Computed values

substitutional Sn replacing one Ti atom at a depth of 4.2 Å beneath the TiN(100) surface; rev-vdW-DF2; Δz of Sn from the topmost clean-surface atoms (positive outward): -4.26 Å; Sn displacement from the ideal lattice site: 0.01 Å; distance between Sn and the closest N atom: 2.13 Å; net charge on tin (Bader partitioning): 2.01 e; maximum host-atom displacement: 0.12 Å
Sn in place of one Ni atom 4.3 Å below the Al-terminated NiAl(100) surface; rev-vdW-DF2; Δz of Sn from the topmost clean-surface atoms (positive outward): -4.10 Å; Sn displacement from the ideal lattice site: 0.21 Å; distance between Sn and the closest Ni atom: 2.63 Å; distance between Sn and the closest Al atom: 2.72 Å; net charge on tin (Bader partitioning): -0.97 e; maximum host-atom displacement: 0.47 Å